Calculated properties

DFT-LDA run on MoZnInF6 (P312), H_i^{0}, 27 atoms/cell finished: M_tot per cell = 8 μ_B, maximum local spin moment = 2.382 μ_B
r2SCAN+D3(BJ)-ATM run on LiSb3O8 (P21/c), Pd_Li, 1-in-4 replacement (remark: doubtful: the moment doesn't fit the electron count, so bands are partly filled on this k-mesh) finished: M_tot per cell = 1.861 μ_B, maximum local spin moment = 1.350 μ_B
r2SCAN meta-GGA run on B2 NiMn (Pm-3m), In_Ni, 1-in-16 replacement (remark: doubtful) finished: M_tot per cell = 76.08 μ_B
HSE06 hybrid DFT run on CaInAlS4 (Cmcm), Ca_In^{0}, 28 atoms/cell (remark: doubtful) finished: M_tot per cell = 0.000 μ_B, maximum local spin moment = 0.221 μ_B
GGA-PBEsol run on SiO2 (I-42d), Fe_Si, dopant: Fe, 25% finished: M_tot per cell = 4 μ_B
r2SCAN+rVV10 run on YLuO3 (Cm), Zr substituting for Lu (site 2 of 3), 1 in 6 finished: M_tot per cell = 1 μ_B, maximum local spin moment = 0.373 μ_B
r2SCAN meta-GGA run on Mg3CdSn2O6 (Pm), Cu substituting for Sn (4-fold site), 1 in 4 finished: M_tot per cell = 1 μ_B, maximum local spin moment = 0.614 μ_B
DFT-LDA run on InGa5PSb5 (P3m1), Zn substituting for Ga (site 1 of 5), 1 in 20 (remark: doubtful) finished: M_tot per cell = 0.000 μ_B, maximum local spin moment = 0.000 μ_B
SCAN run on alpha-Cs3Sb2Cl9 (P-3m1), Cd_Sb, dopant: Cd, 25% (remark: doubtful) finished: M_tot per cell = 0.231 μ_B, maximum local spin moment = 0.031 μ_B
DFT-LDA run on CsLi2BaBr5 (P4/mmm), Se_Br (6-fold site), 1-in-20 replacement finished: M_tot per cell = 1.004 μ_B, maximum local spin moment = 0.469 μ_B
MS-PBEl run on Rb2LiVO4 (Cmc21), Rb_i^{0}, 32 atoms/cell finished: M_tot per cell = 1 μ_B, maximum local spin moment = 0.848 μ_B
r2SCAN meta-GGA run on FrMnF3 (Pm-3m), V_Mn^{0}, 30 atoms/cell finished: M_tot per cell = 3 μ_B, maximum local spin moment = 4.357 μ_B
GGA-PBEsol run on KHO (P21/c), Cu_i^{0}, 24 atoms/cell (remark: doubtful: the cell isn't fully relaxed) finished: M_tot per cell = 0.958 μ_B, maximum local spin moment = 0.130 μ_B
GGA-PBEsol run on orthorhombic MgSiN2 (Pna21), B_Si, 1-in-8 replacement finished: M_tot per cell = 0.997 μ_B, maximum local spin moment = 0.147 μ_B
HSE03 run on CsCl-type CoSi (Pm-3m), Nb_Co, dopant: Nb, 25% (remark: doubtful) finished: M_tot per cell = 1.872 μ_B, maximum local spin moment = 0.988 μ_B
WC run on rock-salt ZnO (Fm-3m), V substituting for Zn, 12.5% V (remark: doubtful: the moment doesn't fit the electron count, so bands are partly filled on this k-mesh) finished: M_tot per cell = 2.76 μ_B, maximum local spin moment = 2.288 μ_B
N12 run on AlN (F-43m), Pd substituting for Al, 1 in 27 finished: M_tot per cell = 3 μ_B, maximum local spin moment = 1.084 μ_B
r2SCAN+D3(BJ)-ATM run on wurtz-stannite Cu2CdSiS4, Bi_Cd, 1-in-4 replacement finished: M_tot per cell = 1 μ_B, maximum local spin moment = 0.230 μ_B
r2SCAN+rVV10 run on Rb4K2Fe2O5 (Cm), In_Fe (site 1 of 2), 1-in-4 replacement finished: M_tot per cell = 5 μ_B, maximum local spin moment = 3.482 μ_B
N12 run on NaCaCoH6 (F-43m), V_Ca^{0}, 36 atoms/cell finished: M_tot per cell = 2 μ_B, maximum local spin moment = 0.467 μ_B
TASK run on YbAl3B4O12 (R32), neutral Al vacancy, 40-atom cell (remark: 4f levels left out; 4f moments left out) finished: M_tot per cell = 2.993 μ_B, maximum local spin moment = 0.413 μ_B
HISS run on VGa2O4 (Imma), Hf_V, 1-in-4 replacement finished: M_tot per cell = 3 μ_B, maximum local spin moment = 2.365 μ_B
GGA-PBEsol run on Ag3CuF8 (R-3m), Cd_Cu, 1-in-4 replacement (remark: doubtful: the moment doesn't fit the electron count, so bands are partly filled on this k-mesh) finished: M_tot per cell = 0.552 μ_B, maximum local spin moment = 0.618 μ_B
GGA-PBEsol run on Ga5Al3P2As6 (Pm), neutral P vacancy (next to 2 Al and 2 Ga), 32-atom cell (remark: doubtful) finished: M_tot per cell = 0.333 μ_B, maximum local spin moment = 0.033 μ_B